DFT results

GGA-PBEsol run on ScZnIn (F-43m) finished: heat of formation = -0.35 eV atom⁻¹